Formula	Space group	Method	Remark	E<sub>mix</sub> (ref. BeZn<sub>3</sub>S<sub>4</sub> and BeMg<sub>3</sub>S<sub>4</sub>, both I-42m) [meV per atom]
monoclinic BeMg<sub>2</sub>S<sub>4</sub>Zn	C2, no. 5	PBEsol	doubtful: it relaxed to a cell whose proportions differ from the given one's by over 8%	1.343